Calculations on one impact of a neutral 75 eV Ar atom on fluorinated monoclinic HfO2(-111) surface with 18.3 F atoms per nm² (normal-incidence trajectory aimed 0.1 Å off the highest atom (F), 0.08 Å from F at height 1.8 Å above the top and 0.69 Å from top-level Hf, slab at 0 K, depths from the highest host atom, positive downward) with r2SCAN molecular dynamics (remark: one trajectory, not a mean) yield a kinetic energy (KE) of the bombarding particle after 56.8 fs of 0.08 eV, a kinetic energy (KE) of the bombarding particle after 98.3 fs of 0.14 eV, a kinetic energy (KE) of the bombarding particle after 139.5 fs of 0.21 eV and a kinetic energy (KE) of the bombarding particle after 181.9 fs of 0.23 eV.
With r2SCAN molecular dynamics, we obtain for one impact of a neutral 25 eV Cl atom on rearranged a-Si3N4 + F + NH system (straight down the normal, aimed 1.77 Å off the H atom sitting 0.7 Å above the top and 1.30 Å off the N atom at the top, slab at 0 K, depth measured downward from the host's highest atom, negative above) (remark: one trajectory, not a mean; a learned potential made the glass) a kinetic energy (KE) of the bombarding particle after 0.8 fs of 25.21 eV, a kinetic energy (KE) of the bombarding particle after 6.1 fs of 25.38 eV, a kinetic energy (KE) of the bombarding particle after 11.5 fs of 25.24 eV, a kinetic energy (KE) of the bombarding particle after 16.9 fs of 22.88 eV, a kinetic energy (KE) of the bombarding particle after 23.4 fs of 17.02 eV and a kinetic energy (KE) of the bombarding particle after 31.1 fs of 6.80 eV.
Calculations on one impact of a neutral 5 eV H atom on reconstructed amorphous Al2O3 with F (normal incidence at 0 K, aimed 0.1 Å off the highest Al, the path missing an F 1.3 Å above the top by 0.84 Å and a top-level Al by 0.10 Å, z measured downward from the host's highest atom, negative above it) with r2SCAN molecular dynamics (remark: one trajectory, not a mean; a learned potential made the glass) yield a kinetic energy (KE) of the bombarding particle after 0.3 fs of 5.01 eV, a kinetic energy (KE) of the bombarding particle after 2.3 fs of 4.99 eV, a kinetic energy (KE) of the bombarding particle after 4.4 fs of 4.76 eV, a kinetic energy (KE) of the bombarding particle after 6.5 fs of 3.99 eV, a kinetic energy (KE) of the bombarding particle after 9.1 fs of 2.78 eV and a kinetic energy (KE) of the bombarding particle after 11.4 fs of 2.31 eV.
Calculations on one impact of a neutral 25 eV Kr atom on bare TiN(100) (incident along the normal, on a line that passes 1.08 Å from N at the top and 1.12 Å from Ti 0.2 Å below the top, slab at 0 K, depths below the host's highest atom, negative above it) with r2SCAN molecular dynamics (remark: one trajectory, not a mean) yield a kinetic energy (KE) of the bombarding particle after 51.3 fs of 3.37 eV, a kinetic energy (KE) of the bombarding particle after 92.9 fs of 0.12 eV, a kinetic energy (KE) of the bombarding particle after 157.5 fs of 5.20 eV, a kinetic energy (KE) of the bombarding particle after 174.3 fs of 7.13 eV, a kinetic energy (KE) of the bombarding particle after 190.5 fs of 7.89 eV and a kinetic energy (KE) of the bombarding particle after 219 fs of 7.98 eV.